Ni(dmap)2 adsorbed on Ni/Si-terminated NiSi(111) precovered with 3.9 CH3 per nm², 1.54 nm² cell, dmap: 1-dimethylamino-2-propoxide
functional: RPBE//rev-vdW-DF2
remark: the same calculation in rev-vdW-DF2 missed its lab check on clean surfaces; a bond is so stretched that an adsorbate may be little more than its pieces
ΔE_ads (negative for stable adsorption): -0.04 eV

monoclinic HfO2 (P21/c), N on O's site next to a vacancy of O, on the O site with 4 Hf neighbours at a mean 2.20 Å and the O site with 3 Hf neighbours at a mean 2.08 Å, net spin 1 μB at charge +2 and 0 μB at charge +1, in a metastable form at charge +2
functional: DD-r2SCAN + one-dimensional multiphonon theory with HSE06 coupling
remark: one charge is never the lowest (negative U); the host also self-traps holes; from an extrapolated curve; such values missed their lab check badly, and real capture can be far faster
σp(T = 300 K) for direct multiphonon capture of a hole at a defect of charge +1: 1.4e-17 cm²

interstitial Ga in amorphous ZrB₂, initially placed in the largest voids and relaxed, averaged over sites
functional: PBEsol on r2SCAN geometries
remark: not checked against measurements; a learned potential made the glass
E_sol vs. bulk Ga: 0.44 eV

the reaction SiH2Br* → SiHBr* + H* on Si-terminated HfSi(210) (axes b < c < a)
functional: r2SCAN+rVV10//rev-vdW-DF2
remark: the same calculation in rev-vdW-DF2 missed its lab check
forward barrier Ea,fwd, referenced to the adsorbed reactant: 0.36 eV

bare α-Al2O3(1-102), C atom (bonded to 3 H and C) of intact adsorbed EtSH, coverage 0.82 per nm²
functional: r2SCAN on r2SCAN+rVV10 geometries
remark: at best metastable, as a reacted form is lower
C Bader charge (ground state): -0.01 e
QTAIM charge of C in the presence of the core hole, including the hole's charge: -1.18 e
Bader electron gain ΔN of the adsorbate in response to core ionization (overestimates the transferred charge): 0.13

(La, W) co-doped monoclinic Hf₀.₅Zr₀.₅O₂ (P21/c) with 6.25% La and 3.12% W on the cation sites, no applied stress, one SQS realization with cell contents Zr₁₅Hf₁₄La₂WO₆₄
functional: r²SCAN
remark: not checked against measurements
total energy difference with respect to the polar Pca2_1 polymorph: -33.8 meV per formula unit

TiC (Fm3̄m), diffusion of interstitial helium, resting state: He_C + kicked-out C
functional: r2SCAN+rVV10 + harmonic transition-state theory on rescaled r2SCAN geometries and vibrations
remark: not checked against measurements; most of the impurity would be trapped at vacancies, so a measured diffusivity would be lower; reaching this path from the most stable site may cost more
log10 diffusivity (m²/s, T = 100 °C): -21.9
log10 diffusivity (m²/s, T = 400 °C): -15.7
log10 diffusivity (m²/s, T = 800 °C): -12.9
apparent activation energy of the diffusion coefficient at 400 °C: 1.02 eV
log10 of the diffusion pre-exponential factor D0 (m²/s) at 400 °C: -8.1

O vacancy in the near-interface region of crystalline monoclinic HfO₂(001) on amorphous SiO₂, d = 1.5 Å from interface 1 into m-HfO₂
functional: HSE06
remark: one site in one model; a lower state of another sort isn't counted; this method missed its lab check
trap energy above the monoclinic HfO₂ valence band, +2/+1 transition: 3.39 eV

La on Si's site near the interface of SiO2 on the polar faces of 4H-SiC, 0.9 Å into the 4H-SiC from interface 2, the C face, (000-1), of 4H-SiC against SiO2, at a site bonded to 4 C
functional: TASK
remark: one site in one model; includes a wider rearrangement of the stack; not converged with the cell's size; its depth differs with its charge
effective correlation energy U for defect charge q = -2: -3.56 eV

SiH2I adsorbed on Si-terminated tetragonal WSi2(112) precovered with 4.8 CH3 per nm², 1.24 nm² cell
functional: RPBE//rev-vdW-DF2
remark: the same calculation in rev-vdW-DF2 missed its lab check on clean surfaces; the surface itself rearranges; an adsorbed state may be short-lived
E_ads − E_ads(clean surface), positive if weaker: 1.29 eV

F-covered Si(111) at 19.5 F atoms/nm², starting from the clean (2×2) reconstruction with adatoms and rest atoms, 1.53 nm² supercell
functional: rev-vdW-DF2//r2SCAN+rVV10
remark: a rebuilt layer, which a real surface needn't reach; r2SCAN+rVV10 missed its lab check on level shifts
vacuum level shift relative to the unmodified surface, referenced to the electrostatic potential deep in the slab: 1.26 eV

aqueous Si(OH)₂F-GeH₃ + HF₂⁻ reaction (Si–Ge cleavage, SiGe cluster model), extra explicit waters: 3, etchant: 1 M, mechanism: associative
functional: PBE0-D3(BJ)/SMD//B3LYP-D4
remark: this method missed its lab check; ωB97M-V's barriers for Ge and SiGe are far above those from measured etch rates
Gibbs free energy barrier at 25 °C (largest rise from the reactants or any preceding minimum): 46.0 kJ mol⁻¹
log10 of the reaction rate per bond in 1/s from the Eyring equation at 25 °C with 1 M etchant: 4.7

unpassivated Ta(110) surface, reaction CoCp(CO)2 → Co(C5H5)(CO)* + CO* (dissociative adsorption), 1.23 nm² supercell
functional: r2SCAN+rVV10
ΔZPE_ads before reaction: -0.05 eV
zero-point vibrational energy (ZPVE) correction to the reaction energy of the product relative to the separated reactants: -0.06 eV

amorphous Si₂₈B₆P₄O₇₅ (BPSG, 3 B : 2 P : 14 Si), reaction P-O + HCl → P-Cl + H-O of one molecule with one P-O bond, at a representative 1.56 Å P–O bond, attacked P coordinated by 4 O, leaving O by 1 P and 1 Si, P–O–Si angle 147°
functional: rev-vdW-DF2 on r2SCAN+rVV10 geometries
remark: not checked against measurements; the glass is a bond-switching model
initial-state energy (molecule next to the bond) referenced to the free gas and the bare glass: 0.11 eV

aqueous cleavage of the Si-O bond of Si(OSiH3)2(O⁻)-OSiH3 (a cluster model of SiO2 in an alkali) by acid hydrolysis with H3O⁺, extra explicit waters: 3, etchant: 1 M, mechanism: associative
functional: r2SCAN-D4/SMD//B3LYP-D4
remark: this method missed its lab check
reactant-complex free energy at 25 °C, referenced to the free reactants: -53.5 kJ mol⁻¹
Gibbs energy change from the separated reactants to the first intermediate (adduct) at 25 °C: -15.0 kJ mol⁻¹
relative Gibbs energy of the adduct INT2 (25 °C, separated reactants as zero): 5.7 kJ mol⁻¹
G_rel of the 3rd intermediate (adduct, T = 25 °C, zero at isolated reactants): 0.8 kJ mol⁻¹
ΔG(TS4) vs. separated reactants (Si–O cleavage, 25 °C): 5.2 kJ mol⁻¹
relative free energy of the product complex (PC) at 25 °C, with the sum of the isolated reactants set to zero: -46.5 kJ mol⁻¹

wurtzite GaN, manganese on the gallium site complexed with germanium on the gallium site, lowest-energy configuration for each charge state
functional: HSE06
remark: not checked against measurements
lowest diagonal component of the elastic dipole tensor in its principal axes, for charge state +1 and a Fermi level at the valence band edge (positive if it swells the crystal): -5.4 eV
intermediate principal value of the elastic dipole tensor (positive = expansive) for charge state +1, Fermi level at the VBM: 3.0 eV
largest elastic dipole eigenvalue at charge +1, Fermi energy at the valence-band maximum (positive if the lattice expands): 4.3 eV

Al₃Sc (Pm3̄m), Cu₃Au-type, simple shear on the (001) plane in the [100] direction, other stress components relaxed
functional: PBEsol
remark: the same calculation in r2SCAN missed its lab check; in r2SCAN an instability sets in before the peak
theoretical shear strength at the first true-stress peak: 10.6 GPa

AlN:Fe (16.7 cat%), layered hexagonal structure with the layers fixed flat, no applied stress, one SQS realization with cell contents Al₄₀Fe₈N₄₈
functional: HSE06 on r2SCAN+rVV10 geometries
remark: this method missed its lab check; an electronic state is unsure
calculated electronic band gap (counting any defect levels): 0.7 eV

atomic Cl adsorbed on Si-terminated Mo₃Si(110) precovered with 8.9 Si per nm², supercell area of 1.35 nm²
functional: RPBE//rev-vdW-DF2
remark: the same calculation in rev-vdW-DF2 missed its lab check on clean surfaces
ΔE_ads (negative for stable adsorption): -3.17 eV
E_ads − E_ads(clean surface), positive if weaker: -0.29 eV

Si substituting for Ni at the coincidence interface of NiAl(110) with Si-terminated 3C-SiC(111), areal solute density 1/1.16 nm⁻², commensurate 10:14 surface cells, θ = 10.9°, ε(SiC) = 1.4%, -0.6%
functional: RPBE
remark: the same calculation in r2SCAN missed its lab check; an idealized interface, with no sites tried inside the SiC; includes a transfer of charge that parted faces wouldn't have
Δ(2γ_int) per solute atom in the Rice-Wang model, solute on the SiC fracture surface (negative = embrittling): -1.18 eV

zinc-blende InP (F4̄3m), oxygen on the phosphorus site, Td configuration in charge state +1
functional: HSE06 at r2SCAN's lattice
average O–In bond length (4 bonds of the defect O, 64-site supercell, single k-point): 2.372 Å

protolytic cleavage of a ligand from RuCl₄ by HN(CH₃)₂ yielding Ru(N(CH₃)₂)Cl₃ and HCl in the gas phase
functional: PBE0-D3(BJ)//ωB97X-D3(BJ)
remark: the same calculation in ωB97M-V missed its lab check on transition metals' reaction enthalpies; a ground state's spin is unsure
ΔHr(T = 298 K): -42.4 kJ mol⁻¹

the reaction SiClI* → SiI* + Cl* on Co/Si-terminated CoSi2(110)
functional: rev-vdW-DF2
remark: not checked against measurements
ΔrE for separately adsorbed species: -0.28 eV

polar orthorhombic (Pca21) HfO2 with Y on 6.25% of the cation sites and compensating vacancies on 1.56% of the O sites, (111) film at +1% biaxial strain, one quasi-random Hf30Y2O63 cell, uniform polarization reversal with oxygen crossing the cation planes, through Pbcm
functional: LDA
remark: not checked against measurements
ferroelectric switching barrier: 169.3 meV per formula unit
ΔE between final and initial polarization states, E_final − E_initial, with dopants kept on their original sites: -0.2 meV per formula unit
switched charge density along c divided by two (Ps): 68.1 μC/cm2